Computed values

HSE06 hybrid DFT gives a regular Si-Si bond with added 2 H near the interface of SiO2 on relaxed Si0.5Ge0.5(001) (in the Si0.5Ge0.5, 0.7 Å away from interface 2) (remark: one site in one model; not checked against measurements) a binding energy (positive if bound) relative to 2 separate atoms of interstitial H 8.6 Å into the Si0.5Ge0.5 (Fermi level at the VBM of Si0.5Ge0.5) of 2.24 eV, a binding energy (positive if bound) relative to 2 separate atoms of interstitial H 8.6 Å into the Si0.5Ge0.5 (Fermi level at mid-gap of Si0.5Ge0.5) of 2.79 eV and a binding energy (positive if bound) relative to 2 separate atoms of interstitial H 8.6 Å into the Si0.5Ge0.5 (Fermi level at the CBM of Si0.5Ge0.5) of 1.86 eV.